First-principles data

Formula	Space group	System	Method	Lowest optical phonon frequency at Γ (imaginary shown as negative) [cm-1]
cubic perovskite CsHgF₃	-	(111)-plane biaxial strain: -2.4%	GGA-PBEsol	48.12
chalcopyrite ZnGeAs2	I-42d	+3.6% biaxial strain in the (001) plane	PET-OMAD-S (machine-learned potential)	71.54